| crystal | space group | case | method | remark | formation energy from the elements [eV/atom] |
|---|---|---|---|---|---|
| tetragonal Mg₃Pd₂In | P4/mmm | - | HSE06 | doubtful: it includes the strain energy of another functional's geometry | -0.64 |
| monoclinic Ta₃NbCo₄P₄ | Pm | - | PBEsol | - | -0.96 |
| orthorhombic MnCo₅ | Amm2 | - | PBEsol | doubtful | 0.03 |
| monoclinic Hf₂TaTe₆ | C2/m | 2D slab, 1 layer | BEEF-vdW | doubtful: it includes the strain energy of another functional's geometry | -0.54 |